{"formula": "dissociation of adsorbed SiH into adsorbed H and Si on Rh(111)", "xc": "harmonic transition-state theory on r2SCAN+rVV10//rev-vdW-DF2", "remark": "the same calculation in rev-vdW-DF2 missed its lab check on barriers; the saddle is mainly another motion than the bond's breaking; the slab's lower magnetic state isn't used", "log10 of the forward rate constant in s⁻¹ (200 °C)": 7.1, "log10 of the forward rate constant in s⁻¹ (300 °C)": 8.2, "log10 of the forward rate constant in s⁻¹ (400 °C)": 8.9, "log10 of the backward rate constant in s⁻¹ (300 °C, per site at unit coverages)": 6.5}
{"formula": "a-In–Ga–Zn–O with cation ratio In:Ga:Zn = 4:2:3", "case": "O atom (bonded to 2 In and 2 Zn at 1.90 to 2.35 Å), defect-free, quenched sample 5", "xc": "DFT-r2SCAN", "remark": "such values missed their lab check; a learned potential made the glass", "quadrupole coupling C_Q of ¹⁷O [MHz]": 1.11, "field-gradient asymmetry η": 0.58}
{"formula": "HfZrO4", "sg": "Pc", "case": "Ta on Hf's site next to interstitial H, polar orthorhombic phase, Hf and Zr in alternate (001) planes, charge -2, C1 symmetry, local vibrational mode: the 2nd highest of 3", "xc": "DFT-r2SCAN", "isotope shift of the harmonic wavenumber (D in place of the defect's H) [cm-1]": -371.4, "harmonic H/D wavenumber ratio (D in place of the defect's H)": 1.381}
{"formula": "CaIrSn2", "sg": "Cmcm", "case": "r2SCAN structure, axes a < c < b", "xc": "LAK", "ballistic conductance per area (across the (111) plane) [×10¹⁵ S/m²]": 0.410}